With HSE06 (partly with r2SCAN force constants) + T-matrix and Boltzmann transport, we obtain for a Ni-for-Ga substitution in β-Ga$_2$O$_3$ (defect of charge +1 on the octahedral gallium site, ignoring scattering by free electrons and holes, mean over crystal directions) (remark: the same calculation in r2SCAN missed its lab check on dopants that give free carriers; the defect's scattering is probably a little low; the change in the bonds probably reaches beyond the atoms calculated) a defect concentration for a 10% reduction in lattice thermal conductivity at 300 K of 1.9e+20 cm⁻³. Calculations on the reaction Ni(CH3N(CH2)CH2CH2N(CH3)CH3)Cl2* → NiCl2* + CH3N(CH2)CH2CH2N(CH3)CH3* on Al/Ni-terminated NiAl(110) with RPBE//rev-vdW-DF2 (remark: this method puts whole depositions too far uphill) yield an energy of reaction with all species adsorbed separately of -0.10 eV. Calculations on a single interstitial Li atom in a-HfO$_2$ (Fermi energy at midgap) with PBEsol on r2SCAN geometries (remark: not checked against measurements; a learned potential made the glass) yield a most stable charge state of 1 e. Calculations on the elementary step *SiF$_2$N(CH$_3$)$_2$ → *SiFN(CH$_3$)$_2$ + *F on the Ni/Si-terminated (010) facet of NiSi in the cell setting with b < a < c with harmonic transition-state theory on optB88-vdW//rev-vdW-DF2 (remark: the same calculation in rev-vdW-DF2 missed its lab check on barriers) yield a log10 of the forward rate coefficient in s⁻¹ at 200 °C of 7.3, a log10 of the forward rate coefficient in s⁻¹ at 300 °C of 8.3, a log10 of the forward rate coefficient in s⁻¹ at 400 °C of 8.9 and a 300 °C reverse rate constant per site at unit coverages, log10(k/s⁻¹) of 4.6. With ωB97M-V//r2SCAN+rVV10, we obtain for atomic N adsorbed on GaN(10-10), with one NH2 on each top Ga and one H on each top N (coverage of 1.01 × 10¹⁴ cm⁻²) (remark: not checked against measurements; at best metastable, as a reacted form is lower in r2SCAN+rVV10) an electronic adsorption energy ΔE$_{ads}$, exothermic negative of -1.01 eV and an adsorption energy using one-half the total energy of free N$_2$ as the zero of 3.99 eV. With detailed balance with unit sticking on optB88-vdW//rev-vdW-DF2, we obtain for Hhfac adsorbed on Rh(100) (Hhfac: hexafluoroacetylacetone (enol)) (remark: the same calculation in rev-vdW-DF2 missed its lab check on binding energies) a log10 of the thermal desorption rate constant k$_{des}$ in s⁻¹ at 200 °C of -6.8, a log10 of the thermal desorption rate constant k$_{des}$ in s⁻¹ at 300 °C of -2.3 and a log10 of the thermal desorption rate constant k$_{des}$ in s⁻¹ at 400 °C of 0.9. With r2SCAN+rVV10, we obtain for polar orthorhombic (Pca21) ZrO2 with Y on 6.25% of the cation sites and V on 6.25% of the cation sites (stress-free, one quasi-random Zr28Y2V2O64 cell) a ρ of 5.842 g cm⁻³ and an ω$_{eff}$ of the polar phonons of 234 cm^-1. Calculations on the recoil ejection of F from the surface of HF-modified a-InGaZnO$_4$ (6.0 HF per nm² added to the bare surface) (0 K, 1.16 nm² cell, F kicked outward along the normal, 1 F-Zn and 1 F-In bonds to the surface, 0.38 Å below the topmost atom) with RPBE on r2SCAN geometries (remark: not checked against measurements; a learned potential made the glass) yield a ΔE for removal of neutral F to infinity (all atoms frozen) of 5.20 eV. With HSE06 on r2SCAN geometries, we obtain for an O atom (of a hydroxyl; neighbours Zn at 1.92 Å (which has 3 O), Zn at 2.06 Å (4 O), Ga at 2.22 Å (6 O); H at 0.968 Å; 0.97 Å from the defect) at an O vacancy holding two H (charge +2; as one H on metal and a hydroxyl; the missing O was bonded to 1 In, 1 Ga and 2 Zn; nearest metals Zn at 1.9 Å, Zn at 2.0 Å, Ga at 2.2 Å, In at 2.4 Å and Ga at 3.5 Å) in amorphous 1:4:1 indium-gallium-zinc oxide (remark: such values missed their lab check; a learned potential made the glass; the structure isn't a minimum in HSE06) a C_Q (e²qQ/h) of ¹⁷O of -6.63 MHz and an EFG asymmetry parameter η of 0.63. Calculations on a Pd-for-Si substitution in zinc-blende SiGe (an ordered alloy, charge +1, spin 1/2, about C3v symmetry, nucleus: Ge with 4 Si at 2.40 Å, 3.86 Å from the atom with the most spin, mean of 3 alike) with DD-PBE0 on HSE06 geometries (remark: sensitive to the k-mesh) yield a N↑ − N↓ in the atom's Voronoi cell of 0.029 electrons. With rev-vdW-DF2, we obtain for CO on γ-TiAl(110), Al-terminated, precovered with N (13.9 nm⁻²) (lateral cell area: 1.37 nm²) (remark: the surface itself rearranges; the layer rearranges into a higher form than its reference, and a lower one may exist; the layer has a lower arrangement that the search missed; may include a further rebuilding of the surface) a minimum bond length from adsorbed-species carbon to surface titanium of 1.98 Å, a minimum bond length from adsorbed-species carbon to surface aluminum of 2.08 Å, a minimum bond length from adsorbed-species oxygen to surface aluminum of 1.85 Å and an internal C-O bond length of the adsorbate of 1.48 Å. With r2SCAN, we obtain for oxygen vacancy with incorporated sulfur near the interface between amorphous HfO$_2$ and the amorphous InGaZn$_4$O$_7$ beneath it (0.2 Å into the a-HfO$_2$ from interface 1) (remark: one site in one model; shallow levels aren't counted; the passivant doesn't stay bonded at the defect; the defect moves or rebonds away from this site; includes a wider rearrangement of the stack; a more oxidized form may be more stable; its depth differs with its charge) a stable charge state at the a-InGaZn$_4$O$_7$ VBM of 6 e and an equilibrium charge state at E$_F$ = E$_C$ in a-InGaZn$_4$O$_7$ of 4 e. Calculations on gaseous Fe(dmbd)(CO)3 (name: tricarbonyl(2,3-dimethylbutadiene)iron) with binary-encounter-Bethe (BEB) theory on G0W0 levels//ωB97X-D3(BJ) (remark: not checked against measurements) yield a 50 eV total electron ionisation (EI) cross-section of 26.1 Å², a 70 eV total electron ionisation (EI) cross-section of 28.5 Å², a 100 eV total electron ionisation (EI) cross-section of 28.6 Å², a 200 eV total electron ionisation (EI) cross-section of 23.9 Å², a 500 eV total electron ionisation (EI) cross-section of 14.7 Å² and a 1000 eV total electron ionisation (EI) cross-section of 9.13 Å². Calculations on a Cu-for-Si substitution in 3C-SiC (#216) (3C polytype, charge +1, spin 1, about C3v symmetry, nucleus: C with 3 Si at 1.87 to 1.89 Å and 1 Cu at 2.00 Å, 2.0 Å from the atom with the most spin, mean of 3 alike) with HSE06 yield an isotropic ¹³C hyperfine coupling constant of 25.8 MHz, an anisotropic ¹³C HFC A$_{aniso}$ (A∥ = A$_{iso}$ + 2A_aniso) of 17.6 MHz, a N↑ − N↓ in the atom's Voronoi cell of 0.385 electrons, a site-projected net spin of s character (PAW sphere) of 0.014 electrons and a PAW-sphere p spin population of the atom of 0.209 electrons. With LDA, we obtain for HfO$_2$ in the antipolar Pbca structure, dual-substituted on the cation sublattice with 6.25% Al and 6.25% Ta (lattice-matched to the polar phase's (001) plane under +2% biaxial strain, own minimum-energy orientation, cation disorder from a single Hf$_{28}$Al$_2$Ta$_2$O$_{64}$ SQS) (remark: not checked against measurements) an energy relative to the monoclinic film of 79.6 meV per formula unit. With PBEsol ΔSCF on r2SCAN geometries, we obtain for an Ir-for-Ti substitution in tetragonal SrTiO$_3$ (#140) (charge -1, atom: O with 1 Ti at 1.88 Å, 1 Ir at 2.01 Å and 4 Sr at 2.68 to 2.85 Å, 2.0 Å from the defect) (remark: such values missed their lab check) a ΔE$_B$(O 1s) relative to the same site in the perfect lattice of 0.60 eV and an O 1s core-level shift with respect to the site-averaged pristine bulk value of 0.60 eV. Calculations on an O atom (bonded to 3 In and 1 Zn; 3.42 Å from the defect) at an O vacancy (charge +2; the missing O was bonded to 1 In, 2 Ga and 1 Zn; nearest metals Zn at 2.2 Å, Ga at 2.3 Å, Ga at 2.4 Å, In at 2.5 Å and Zn at 3.4 Å) in amorphous In-Ga-Zn oxide (In:Ga:Zn = 3:1:2) with HSE06 on r2SCAN geometries (remark: such values missed their lab check; a learned potential made the glass) yield a C_Q (e²qQ/h) of ¹⁷O of -2.80 MHz. Calculations on the gas-phase protolysis WCl6 + (CH3)3CNH2 → W((CH3)3CNH)Cl5 + HCl with ωB97X-D3(BJ) yield a first reactant's reacting W–Cl bond length of 2.27 Å, a Mayer bond index for the W-Cl bond that reacts in the first reactant of 1.17, a Hirshfeld charge q_W in reactant 1 of 0.57 e, a R_H–N (reacting bond in reactant 2) of 1.02 Å and a MBO of the reacting H–N bond in reactant 2 of 0.99. With rev-vdW-DF2, we obtain for EtSH adsorbed on bare Nb(110) (coverage 0.81 per nm², intact) (remark: at best metastable, as a reacted form is lower in r2SCAN+rVV10) a min. d(S–Nb), adsorbate S to surface Nb of 2.52 Å. Calculations on low-density amorphous SiO$_2$ with a single Ir interstitial (average of the lowest-energy sites of the cells) with HSE06 on r2SCAN geometries (remark: not checked against measurements; the glass is a bond-switching model) yield a charge-state transition level (+/2+) referenced to the VBM of 1.94 eV, a charge-state transition level (0/+) referenced to the VBM of 2.86 eV and a charge-state transition level (-/0) referenced to the VBM of 5.38 eV. Calculations on an O atom (neighbours Zn at 1.90 Å (which has 3 O), Zn at 1.95 Å (4 O), Zn at 1.98 Å (4 O), Zn at 2.09 Å (4 O); 2.61 Å from the defect) at an O vacancy (charge +2; the missing O was bonded to 2 In and 2 Zn; nearest metals Zn at 2.1 Å, In at 2.2 Å, In at 2.6 Å, Zn at 2.8 Å and Zn at 3.1 Å) in amorphous 5:1:6 indium-gallium-zinc oxide (broadening of 1 eV, energy axis shifted so the ZnO peak matches experiment) with r2SCAN with a full core hole (remark: not checked against measurements; a learned potential made the glass) yield an O K-edge absorption cross section at the 1st of 2 peaks of 1.14 Mb and a σ$_{peak}$ (O K-edge, 2nd of 2 peaks) of 0.74 Mb. Calculations on the reaction O-H* + AlMe3 → O-AlMe2* + CH4 (first ligand exchange) on (10-10) surface of AlN with one OH group on each outermost aluminum atom and one hydrogen atom on each outermost nitrogen atom (lateral cell size 0.93 nm²) with RPBE//r2SCAN+rVV10 (remark: not checked against measurements) yield a reactant adsorption energy (negative if bound) of -0.26 eV, an E$_{rxn}$ (non-interacting reactants to non-interacting products) of -2.10 eV, a ΔE (separated reactants → adsorbed products, before desorption) of -2.02 eV and a gaseous product desorption energy of -0.09 eV. Calculations on HCHO* → CH$_2$* + O* on Ru(0001) at a DMBD precoverage of 1.3 nm⁻² (1.59 nm² cell, dmbd: 2,3-dimethylbutadiene) with RPBE//rev-vdW-DF2 yield a forward barrier E$_a$,fwd, referenced to the adsorbed reactant of 0.87 eV and an activation energy of the reverse reaction from the separately adsorbed products of 1.97 eV. With ωB97X-D3(BJ), we obtain for the reaction of RuHF$_4$ with H$_2$ to form RuH$_2$F$_3$ and HF in the gas phase (remark: a species has a lower, rearranged form; a species is a high-lying doublet, not what would really form) a Ru-H bond length in the first product (bond formed by the reaction) of 1.53 Å, a Mayer bond index for the Ru-H bond formed in the first product of 0.94 and a partial atomic charge (Hirshfeld) on Ru in product 1 of 0.71 e.